With PBEsol ΔSCF on r2SCAN+rVV10 geometries, we obtain for a surface Ru atom (bonded to 9 Ru, and to O of the adsorbate; level with the adsorbate-free surface's top heavy atom; one of 2 alike) beside intact adsorbed SO2 on pristine Ru(0001) (coverage 0.99 per nm²) a Ru 3d5/2 binding energy (referenced to the Fermi level, calibrated to one measured line) of 279.88 eV and a Ru 3d5/2 binding energy shift relative to the substrate peak of -0.11 eV.